Simulation summary

orthorhombic Al₃PAs₂ [Imm2], (010) surface, 6.0 Å thick film; TPSS; ionization energy 5.59 eV
orthorhombic AlCoRu [Cmcm], (001) surface, 8.5 Å thick film; DFT (PBEsol); density of states within about 0.2 eV of the Fermi level 1.148 states/eV per atom; spin polarisation near the Fermi level -27.25 %; largest spin moment on one atom 1.613 μB